First-principles data

| formula | case | functional | remark | result |
|---|---|---|---|---|
| SnO2 (P42/mnm) with Mo on 4.17% of the Sn sites (1.1×10²¹ cm⁻³) | periodic array of neutral dopants, at the undoped r2SCAN lattice, no spin-orbit coupling | r²SCAN | not checked against measurements; dopant states pin the Fermi level, so the carrier count is an estimate | Fermi energy E$_F$ above the conduction-band minimum (CBM) 0.268 eV |
| As-doped 4H-SiC (P6₃mc, 1.3×10²¹ cm⁻³, 2.78% of C sites substituted) | periodic supercell, dopant charge state q = 0, h site next to 4 Si, undoped r2SCAN cell parameters, site point group 3m, SOC not included | TASK on r2SCAN geometries | not checked against measurements; another form is close in energy, and other methods may prefer it | Fermi level position above the CBM (pristine host, same electron density, compensating jellium) 0.433 eV |
| tetragonal SnO$_2$ (P42/mnm) with 4.17% of the Sn atoms replaced by W (1.1×10²¹ cm⁻³) | periodic neutral impurities, r2SCAN lattice of the undoped host, spin-orbit coupling neglected | HSE06 on r2SCAN geometries | not checked against measurements; dopant states pin the Fermi level, so the carrier count is an estimate | Fermi energy E$_F$ above the conduction-band minimum (CBM) 1.051 eV |
| Si-doped InGaZnO$_4$ (R3m, 25% of Zn sites substituted, 3.1×10²¹ cm⁻³) | crystal with separate Ga and Zn layers, neutral dopants in a periodic supercell, undoped r2SCAN lattice parameters, without SOC | TASK on r2SCAN geometries | not checked against measurements | Fermi level position above the CBM (pristine host, same electron density, compensating jellium) 2.687 eV |
| Si-substituted InAs (F-43m, 3.7% Si occupancy on the In site, 6.6×10²⁰ cm⁻³) | regular array of uncharged dopant atoms, r2SCAN+rVV10-optimized cell of the undoped host, spin-orbit effects omitted | HSE06 on r2SCAN geometries | not checked against measurements; the Fermi level is uncertain; the sampled k-points may miss some valleys | Fermi energy E$_F$ above the conduction-band minimum (CBM) 1.434 eV |
| β-Ga$_2$O$_3$ (C2/m) containing F_O defects at 9.5×10²⁰ cm⁻³ (1.67% of all O sites) | ordered neutral dopants, 3 Ga neighbors (1 tetrahedral), undoped-host lattice (r2SCAN), site sym. m, w/o SOC | LAK on r2SCAN geometries | not checked against measurements; another form is close in energy, and other methods may prefer it | Fermi level relative to the conduction band minimum in the rigid-band model of the undoped host with the same number of electrons 1.024 eV; D(E$_F$) for rigid bands of the pure host at matched electron density 1.7e+21 per eV per cm³ |
| In$_2$O$_3$ (cubic, Ia-3) with a substitutional Ti content of 9.5×10²⁰/cm³ (3.12% of In lattice sites) | dopants: neutral and periodic, site neighbors: 6 O, lattice: undoped r2SCAN, site symmetry: 2, SOC: off | TASK on r2SCAN geometries | not checked against measurements; another form is close in energy, and other methods may prefer it | Fermi level relative to the conduction band minimum in the rigid-band model of the undoped host with the same number of electrons 1.110 eV; D(E$_F$) for rigid bands of the pure host at matched electron density 1.6e+21 per eV per cm³ |
| Se-doped GaN (P63mc, 1.39% of N sites substituted, 6.1×10²⁰ cm⁻³) | periodic neutral impurities, r2SCAN lattice of the undoped host, spin-orbit coupling neglected | r²SCAN | not checked against measurements | Fermi level relative to the conduction band minimum in the rigid-band model of the undoped host with the same number of electrons 0.968 eV; D(E$_F$) for rigid bands of the pure host at matched electron density 1.3e+21 per eV per cm³ |